Calculated properties

Calculations on RhH(PF3)4 adsorbed on Si-terminated MnP-type RhSi(011) (axes b < a < c) with rev-vdW-DF2 yield a longest Rh–P bond in the adsorbed species of 2.25 Å, a longest F–P bond in the adsorbed species of 1.58 Å and a length of the Rh–H bond in the adsorbed state of 1.67 Å.